Compound	Symmetry	Case	Theory	Remark	Result	experiment
C₃N₂Zr₈	C2/m	Oᵢ⁰, 26-atom cell, chemical potentials of the pure elements	MACE-MPA-0 (machine-learned potential)	-	E_form -5.50 eV	-
I₆InY	C2	-	HSE06+D3	-	computed bandgap energy 2.60 eV	-
AgPd₂Sr₅	Fmmm	Ag_{Pd}⁰, 32-atom cell, chemical potentials of the pure elements	r2SCAN+SOC	doubtful: it includes the strain energy of another functional's geometry	E_form 0.81 eV	-
6H-SZn	P6₃mc	Rh_{Zn} (site 2 of 3), substituted fraction x = 1/18	PET-OMat-S+D3(BJ) (machine-learned potential)	-	substitution energy 2.97 eV	-
AgBiCa	Cmc2₁	V_{Ca}⁰, 24-atom cell, chemical potentials of the pure elements	PET-OMAD-S (machine-learned potential)	-	E_form 2.63 eV	-
Ni₂SnTi₂	P4₂/mnm	V_{Sn}⁰, 40-atom cell, chemical potentials of the pure elements	PET-OMAD-S (machine-learned potential)	-	E_form 3.35 eV	-
K₃Mn₂O₈	R-3m	V_{O}⁰ (2-fold site), 26-atom cell, chemical potentials of the pure elements	LDA	doubtful: it includes the strain energy of another functional's geometry	E_form 3.54 eV	-
AuZn5	P-62m	Al substituting for Zn (next to 3 Au and 9 Zn), 3.33% Al	PBEsol	-	density of states within about 0.4 eV of the Fermi energy 0.221 states/eV per atom	-
chalcopyrite MgP₂Si	-	Rh_{Mg}, substituted fraction x = 1/16	PBEsol	-	total spin magnetic moment of the cell 1 Bohr magnetons; largest on-site spin moment 0.317 Bohr magnetons	-
Ti2FeIr	Fm-3m	neutral O interstitial, 32-atom cell	r2SCAN+rVV10	-	density of states within about 0.4 eV of the Fermi energy 0.523 states/eV per atom; spin polarization near the Fermi level 30.78 %; total spin magnetic moment of the cell 7.418 Bohr magnetons; largest on-site spin moment 1.990 Bohr magnetons	-
AsF₆In (11-20) surface	R-3	7.6 Å thick	r2SCAN+SOC	doubtful: it includes the strain energy of another functional's geometry	γ_surf 0.09 J/m^2	-
ordered Si₀.₅Ge₀.₂₅Sn₀.₂₅	Pmm2	Sb_{Sn} (next to 2 Ge and 2 Sn), substituted fraction x = 1/8	optPBE-vdW	-	density of states within about 0.4 eV of the Fermi energy 0.201 states/eV per atom	-
Se₃Y₂	R-3c	-	HSE06	-	average volume per atom 28.7 Å^3/atom	-
AlO₄W (100) surface	Cmmm	15.9 Å thick	WC	-	density of states within about 0.2 eV of the Fermi energy 0.114 states/eV per atom	-
N₄Ti₃V₂ (001) surface	C2/m	18.6 Å thick	r2SCAN+D3(BJ)-ATM	-	work function Φ 3.85 eV	-
rock salt AsU	-	V_{U}⁰, 32-atom supercell	r2SCAN	-	density of states within about 0.4 eV of the Fermi energy 1.293 states/eV per atom; spin polarization near the Fermi level 70.09 %; largest on-site spin moment 2.293 Bohr magnetons	-
Cl₃KMn	P-1	-	r2SCAN+rVV10	-	largest on-site spin moment 4.378 Bohr magnetons	Cl3KMn (β, Pnma): ordered moment = 3.78 μB (for Mn, spiral magnetic structure)
Mn₃Sn (10-10) surface	P6₃/mmc	9.3 Å thick	r2SCAN	-	density of states within about 0.2 eV of the Fermi energy 0.717 states/eV per atom; spin polarization near the Fermi level -43.55 %; largest on-site spin moment 4.235 Bohr magnetons	-
C₂CuRb (110) surface	P4/mmm	6.3 Å thick	HSE06	-	γ_surf 0.14 J/m^2	-
CaCr₂O₆	C2/m	-	PBEsol+U	-	largest on-site spin moment 1.149 Bohr magnetons	-
C₂Ga₂Mo₃Ti (11-20) surface	P3m1	4.5 Å thick	LDA	-	density of states within about 0.2 eV of the Fermi energy 0.749 states/eV per atom	-
La₃Pt₈Y	Cm	Ba_{La} (next to 4 La and 12 Pt), substituted fraction x = 1/9	r2SCAN+SOC	doubtful: it includes the strain energy of another functional's geometry	substitution energy 1.01 eV	-
HfTiTa2Cr2	C2/m	-	MS-PBEl	doubtful: it includes the strain energy of another functional's geometry	E_mix (ref. TiTaCr and HfTaCr, both Imma) 10.68 meV/atom	-
CaO₁₀V₄	Pm	Cr_{V} (site 2 of 4), substituted fraction x = 1/8	r2SCAN	doubtful	substitution energy 2.18 eV	-
AsLa₂Se (110) surface	P4/mmm	12.1 Å thick	HSE06	doubtful	work function Φ 2.60 eV	-
Ba2SiS4	Ama2	-	DD-r2SCANH	-	computed bandgap energy 4.79 eV	-
PbSSnTe	P-1	As_{Te} (next to 4 Pb and 2 Sn), substituted fraction x = 1/8	r2SCAN	doubtful: it includes the strain energy of another functional's geometry	substitution energy 0.73 eV	-
Cu₃SbSe₄	Pmn2₁	Te_{Se} (site 1 of 3), substituted fraction x = 1/16	r2SCAN	-	lattice constant a 8.001 Å; b lattice parameter 6.920 Å; c 6.626 Å; avg. dopant–NN distance (4 neighbors) 2.602 Å; atomic volume change ΔΩ/Ω_0 1.391 %	-
ordered Ta₀.₁Nb₀.₉ (110) surface	P4/mmm	4.6 Å thick	HSE06	-	computed bandgap energy 0.00 eV	-
C₅Ta₂VW₂	I4/mmm	v_{W}⁰, 50-atom cell, chemical potentials of the pure elements	BEEF-vdW	doubtful: it includes the strain energy of another functional's geometry	E_form 1.11 eV	-
S₂Sn	Fd-3m	-	PBEsol	-	E_f -0.43 eV per atom	S2Sn (P-3m1): formation enthalpy = -154 kJ/mol (298 K)
Pb₂S₃Sn (010) surface	Pmmn	6.2 Å thick	r2SCAN	-	computed bandgap energy 0.56 eV	-